DFT results

## NaAlTi3O8 [Cm]
r2SCAN meta-GGA results
shortest Ti–O bond length: 1.78 Å
shortest Al–O bond length: 1.85 Å
shortest Na–O bond length: 2.41 Å

## Al5Ag5Ba2 [Pmmm, orthorhombic]
r2SCAN meta-GGA results
shortest Ag–Al bond length: 2.75 Å
nearest-neighbour Ag–Ag distance: 2.93 Å
shortest Ba–Ag bond length: 3.25 Å

## Ag2CaGeS4 [I222, orthorhombic]
r2SCAN meta-GGA results
shortest Ge–S bond length: 2.22 Å
shortest Ag–S bond length: 2.50 Å
shortest Ca–S bond length: 2.90 Å

## VTa2Se6 [C2/m, monoclinic]
r2SCAN+rVV10 results
shortest Ta–Se bond length: 2.44 Å
shortest V–Se bond length: 2.57 Å

## YTlBr4 [C2/m, monoclinic]
r2SCAN+rVV10 results
shortest Y–Br bond length: 2.75 Å
shortest Tl–Br bond length: 3.30 Å

## Rb3Sr2PuO6 [C2/m]
r2SCAN+U results
shortest Pu–O bond length: 2.18 Å
shortest Sr–O bond length: 2.54 Å
shortest Rb–O bond length: 2.85 Å

## CrLiH4 [I41/amd, tetragonal]
r2SCAN meta-GGA results
shortest Cr–H bond length: 1.81 Å
shortest Li–H bond length: 1.96 Å

## ThCs2Br4Cl2 [C2/m, monoclinic]
r2SCAN+rVV10 results
shortest Th–Cl bond length: 2.66 Å
shortest Th–Br bond length: 2.84 Å
shortest Cs–Cl bond length: 3.67 Å